First-principles data

| formula | space group | system | functional | average DOS within approximately ±0.4 eV of the Fermi level [states/eV per atom] |
|---|---|---|---|---|
| Sc5Ir3 | P6_3/mcm | neutral hydrogen in an interstitial position, 32 atoms/cell | DFT (PBEsol) | 0.761 |